DFT results

Mo2SSe2Te [P3m1] was studied in DFT-LDA (remark: doubtful: it includes the strain energy of another functional's geometry), where its formation energy equals -0.46 eV atom⁻¹. Within DFT (PBEsol), TiAl5 [P6_322, No. 182] is found to have a formation energy of -0.19 eV atom⁻¹. Ca4Co [Pm-3m, No. 221] was studied in hybrid DFT (HSE06), where its formation energy equals 0.32 eV atom⁻¹. Ir4Sn7Pb [P-43m, No. 215] was studied in hybrid DFT (HSE06), where its formation energy equals -0.31 eV atom⁻¹. Within DFT (PBEsol), Cd6ZnS2Se5 [R3m, No. 160] is found to have a formation energy of -0.59 eV atom⁻¹. Bi2GeO5 [Cmc21] was studied in r2SCAN+D3(BJ) (remark: doubtful: it includes the strain energy of another functional's geometry), where its formation energy equals -1.57 eV atom⁻¹. Within DFT (PBEsol), PbSi5C6 [Pmm2, No. 25] is found to have a formation energy of 0.09 eV atom⁻¹. VMoSiGe [Pmm2, No. 25] was studied in PET-OMAD-S (machine-learned potential), where its formation energy equals -0.23 eV atom⁻¹. Within MACE-MPA-0 (machine-learned potential), MgCu2SiSe4 [I-42m] is found to have a formation energy of -0.54 eV atom⁻¹. Within DFT-LDA, Cs2NbF4 [I4/mmm, No. 139] is found to have a formation energy of -2.52 eV atom⁻¹. Within DFT (PBEsol), HgZnSSe [Cm] is found to have a formation energy of -0.44 eV atom⁻¹. Within DFT-LDA, Zr3SnO8 [I-42m, No. 121] (remark: doubtful: it includes the strain energy of another functional's geometry) is found to have a formation energy of -3.33 eV atom⁻¹. Within DFT (PBEsol), ScPtPdZn [I-4m2, No. 119] is found to have a formation energy of -0.90 eV atom⁻¹. Within r2SCAN+D3(BJ), MgSiSe3 [R-3, No. 148] is found to have a formation energy of -0.74 eV atom⁻¹. Within DFT (r2SCAN), Ba3FeBi2O9 [P-3m1, No. 164] is found to have a formation energy of -2.06 eV atom⁻¹. Within DFT-LDA, Rb2MoI4Br2 [I4/mmm, No. 139] is found to have a formation energy of -1.37 eV atom⁻¹.